Calculated properties

r2SCAN ΔSCF on r2SCAN+rVV10 geometries run on hydroxylated (-111) facet of m-HfO2 bearing 2.3 terminal and 2.3 bridging OH groups plus 2.3 adsorbed H2O per nm², O atom (bonded to C, and to Hf of the surface) of intact adsorbed Mo(CO)6, surface coverage 0.76 nm⁻² (remark: its lab check passed, but had no case like this) finished: binding energy Eb of the oxygen 1s level with respect to the vacuum level of the surface without adsorbates (calibrated to one measured line) = 539.29 eV, O 1s core-level shift with respect to the substrate line = 4.55 eV, ΔBE_initial(O 1s) vs. substrate peak = 3.98 eV, O 1s final-state shift vs. the substrate line = 0.57 eV
r2SCAN ΔSCF on r2SCAN+rVV10 geometries run on α-cristobalite SiO2(101) surface with 4.9 single silanol groups per nm², surface O atom (bonded to H and Si, and to Sr of the adsorbate; 0.4 Å below the adsorbate-free surface's top heavy atom) beside intact adsorbed SrCp2, surface coverage 0.61 nm⁻² (remark: its lab check passed, but had no case like this) finished: binding energy Eb of the oxygen 1s level with respect to the vacuum level of the surface without adsorbates (calibrated to one measured line) = 537.77 eV, O 1s core-level shift with respect to the substrate line = -0.20 eV, ΔBE_initial(O 1s) vs. substrate peak = -0.06 eV, O 1s final-state shift vs. the substrate line = -0.14 eV